DFT results

Ir (Fm-3m, cubic), freestanding [110]-oriented nanowire, 0.82 nm in diameter,, 10 atoms per repeat, 300 K, current along the wire | PBEsol on rescaled r2SCAN geometries (remark: not checked against measurements; functionals differ widely on its moments) | ballistic conductance G_b with E_F shifted by -0.2 eV 12.0 G₀ | ballistic conductance G_b with E_F shifted by -0.1 eV 12.6 G₀ | ballistic conductance G_b with E_F shifted by +0.1 eV 11.2 G₀ | ballistic conductance G_b with E_F shifted by +0.2 eV 10.7 G₀
elementary step SiICH3* + * → CH3* + SiI* on Si-terminated Mo3Si(110) | rev-vdW-DF2 (remark: this method missed its lab check) | activation barrier relative to the adsorbed reactant 1.37 eV
NiSi2 (Fm-3m, cubic), vacancies created by randomly removing Si atoms, 12.1 per 100 lattice sites, or 18% of the Si sites, atoms at rest, averaged over directions | r2SCAN + Kubo-Greenwood on PBEsol geometries (remark: not checked against measurements; not fully relaxed) | residual (zero-temperature) resistivity 131 μΩ cm | ρ_res/c (c = defect concentration) 11 μΩ cm per % of sites
H-covered Ge(110), neutral P atom on Ge's site, 1.36 nm² cell | rev-vdW-DF2//r2SCAN+rVV10 (remark: r2SCAN+rVV10 missed its lab check) | E_seg (layer 6 → top layer), negative if favorable 0.06 eV | segregation energy from the sixth atomic layer to the second atomic layer, negative if favourable 0.09 eV | segregation energy from the sixth atomic layer to the third atomic layer, negative if favourable 0.03 eV | ΔE_seg (L6 → L4), <0 favourable 0.00 eV | segregation energy from the sixth atomic layer to the top atomic layer, with that site's H gone to the gas as ½ H2 (negative if favourable) -1.00 eV
α-cristobalite SiO2(101) with 4.9 single silanols per nm², band of the Si-O stretch of OH bonded to Si (mixed with the motion of the slab's own bonds; the higher in wavenumber of 2 such; one mode per cell) at the reacting site after the step O-H* + Hf(MeCp)2Me(OMe) → O-Hf(MeCp)2(OMe)* + CH4, 1.6 nm² cell | PBEsol (remark: the product may have lower forms) | average length of the bonds undergoing the stretching vibration 1.610 Å
amorphous In-Ga-Zn oxide (In:Ga:Zn = 5:1:3), O atom (bonded to 2 In and 1 Ga; 2.89 Å from the defect) at an O vacancy holding one H (charge +1; as H on metal; the missing O was bonded to 3 In and 1 Zn; nearest metals In at 2.0 Å, In at 2.2 Å, Zn at 2.2 Å, In at 2.7 Å and In at 3.5 Å) | r²SCAN (remark: such values missed their lab check; a learned potential made the glass) | C_Q (e²qQ/h) of ¹⁷O 5.13 MHz | quadrupole asymmetry parameter η 0.32
zincblende SiC, silicon–carbon divacancy (V_Si–V_C), 3C polytype, charge 0, spin 1, about C3v symmetry | HSE06 | spin population summed over all C atoms 1.90 electrons | spin population summed over all Si atoms 0.10 electrons
bare RuAl(110), surface Ru atom (bonded to 6 Al and 4 Ru, and to O of the adsorbate; level with the adsorbate-free surface's top heavy atom) beside reacted Si(OEt)4 (split into C6H15O3Si (on Al and Ru) and C2H5O (on Al and Ru)), coverage 1.00 per nm² | r2SCAN ΔSCF on r2SCAN+rVV10 geometries (remark: its lab check passed, but had no case like this; its calibration, in a metal, may not carry over; other products may be lower) | BE(Ru 3d5/2) relative to the Fermi edge with single-line experimental calibration 278.74 eV
CuF* on Cu(111) | rev-vdW-DF2 | change in zero-point energy upon adsorption 0.02 eV | Bader net charge Q_ads -0.36 e | ΔΦ (after minus before adsorption) at one adsorbate per 0.9 nm² 0.19 eV | top harmonic vibrational frequency of the adsorbed species 380 cm-1
one Cd atom on free-standing graphene with a four-atom hole (one C and its three neighbours) | HSE06+rVV10 on r2SCAN+rVV10 geometries (remark: not checked against measurements; the saddle is unconfirmed) | activation energy for penetration of the sheet from the site where it lands 1.33 eV
free-standing (111) slab of nonpolar orthorhombic (Pbcn) ZrO2 with 5 cation layers, indexed on a 5.0 × 5.6 × 5.2 Å cell, with 2 × (O replaced by NH) on each face per 48 Å² cell | r2SCAN+rVV10 (remark: not checked against measurements; the Pbcn crystal isn't quite a minimum; it may have no barrier to the lower form; only metastable) | surface stress along the 7.22 Å cell edge (tensile positive) 2.97 N/m | surface stress ⊥ 7.22 Å cell edge (+ tensile, − compressive) 4.04 N/m | magnitude of the surface shear stress along the 7.22 Å cell edge 0.15 N/m
WCl5 adsorbed on Si0.5Ge0.5(100)-(2×1), with one H on each dimer atom, coverage 0.82 per nm², intact | ωB97M-V//r2SCAN+rVV10 (remark: not checked against measurements; one random arrangement of the alloy) | adsorption energy (negative if bound) -0.94 eV